Calculations on Bi1 Mg3 Pd4 (R-3m) with r2SCAN yield an interband ε2 (3 eV) of 10 and an interband ε2 (5 eV) of 5.9.

With r2SCAN, we obtain for Bi2 Ge1 O5 (Pnma) a formation energy of -1.49 eV/atom.

Calculations on Ba1 Cu2 Zn5 (Immm) with r2SCAN yield a formation energy of -0.10 eV/atom.

With r²SCAN+U, we obtain for Li2PbUBr8 (P-1) a formation energy of -1.50 eV/atom.

With r²SCAN+U, we obtain for Ga1 Ni2 O6 Sb1 (R3) an elastic constant (C15) of 11.4 GPa.

With r2SCAN, we obtain for Co3 Ti2 Zn1 (P4/mmm) a permittivity at 633 nm (ε1) of 14 and a permittivity at 633 nm (ε2) of 23.

With r²SCAN+rVV10, we obtain for La3 Sc1 Se8 Y3 (R-3m) an elastic constant (C11) of 119 GPa, an elastic constant (C12) of 36.8 GPa, an elastic constant (C13) of 55.6 GPa, an elastic constant (C33) of 104 GPa, an elastic constant (C44) of 58.9 GPa and an elastic constant (C14) of -25.2 GPa.

With r²SCAN+U+rVV10 shifted to the HSE06 gap, we obtain for Cl2 I4 Tl2 V1 (C2/m) a calculated onset above band gap of 0.08 eV, an onset of direct absorption at 10 per μm of 1.54 eV, a direct absorption at 589 nm of 14 per μm and an efficiency of an ideal solar cell 0.5 μm thick by direct absorption of 31.1 %.

With r²SCAN+rVV10, we obtain for CsRbGd2Te4 (P-6m2) a calculated band gap of 1.65 eV.

With r²SCAN+SOC, we obtain for Ba4 H1 I1 N2 (R-3m) a valence spin splitting of 0.00 meV, a valence spin splitting coefficient α of 0.00 eV Å, a conduction spin splitting of 0.00 meV and a conduction spin splitting coefficient α of 0.00 eV Å.

With r²SCAN+rVV10, we obtain for Ac2 K3 La1 S6 (C2/m) a formation energy of -2.19 eV/atom.

Calculations on Hf1 Li4 O6 Rh1 (C2) with HSE06 yield a sizes of the largest moments within atomic spheres (Rh) of 0.59 μB.